{"formula": "SiBrI2* dissociation into SiI2* and Br* on the Si-terminated C49-TiSi2(021) surface (a < c < b)", "xc": "harmonic transition-state theory on rev-vdW-DF2", "remark": "this method missed its lab check on barriers; the surface itself rearranges; an adsorbate has partly split", "log10(kf/s⁻¹) at 200 °C": 9.0, "log10(kf/s⁻¹) at 300 °C": 9.7, "log10(kf/s⁻¹) at 400 °C": 10.2}
{"formula": "V_O–Cl complex near the SiO2/polar GaN interface", "case": "0.7 Å into amorphous SiO2 from interface 1 (Ga face, (0001), of GaN)", "xc": "TASK", "remark": "one site in one model; shallow levels aren't counted; includes a wider rearrangement of the stack", "lowest-energy charge state with the Fermi level at the GaN valence band edge [e]": 1, "stable defect charge state at EF = EC of GaN [e]": -1}
{"formula": "missing Si atom close to the Al2O3/Si(001) heterointerface", "case": "in Si, 8.6 Å from interface 1 (upper Si(001) face in contact with Al2O3), site coordinated by 4 Si", "xc": "HSE06 hybrid DFT", "remark": "one site in one model", "net spin magnetic moment in charge state +1 [Bohr magnetons]": 1, "smallest Si-Si interatomic distance across the vacant site (charge state +1) [Å]": 2.94, "peak single-atom spin from Hirshfeld population analysis, on Si, in the +1 charge state [Bohr magnetons]": 0.47}
{"formula": "α-In2Se3-type monolayer of AlInS3 (S-Al-S-In-S from the bottom)", "case": "relaxed from a polar starting structure with the fourfold-coordinated metal at the bottom and the sixfold-coordinated one on top", "xc": "r2SCAN meta-GGA", "remark": "not checked against measurements; another form is lower than the polar one", "VBM relative to the vacuum level above [eV]": -7.220, "conduction band minimum relative to the top vacuum level [eV]": -5.130}